Simulation summary

When Hf$_{2}$Ni$_{2}$GaBi [P-4m2] (lattice parameters set to Hf$_{2}$Pt$_{2}$GaBi values) is calculated with DFT (r2SCAN), the calculated band gap is 0.23 eV.

When NTe [Cmcm] (input structure: Cmcm, No. 63) is calculated with DFT-LDA, the cell volume per atom is 18.0 A^3/atom.